First-principles data

With ωB97M-V/SMD//B3LYP-D4 with no outer waters, we obtain for aqueous [Cu(C10H13N2O8)]⁻ (distorted octahedral, doublet, ligand bound by 2 amine N and 4 carboxyl O, protonated at carboxyl O; ligand, in any protonation state: ethylenediaminetetraacetate) a Wiberg bond order, Cu–carboxyl O (minimum) of 0.04, a highest Cu–O(carboxyl) Wiberg bond order of 0.20, a lowest Cu–N_amine Wiberg bond index of 0.18 and a maximum Wiberg bond index between Cu and ligand amine N of 0.22.